Computed values

the gas-phase dissociative ionization e⁻ + P(NEt2)2(OH) → P(NEt2)(OH)⁺ + NEt2 + 2 e⁻ by PBE0-D3(BJ)//ωB97X-D3(BJ) (remark: not checked against measurements) => thermochemical threshold energy at 0 K 8.72 eV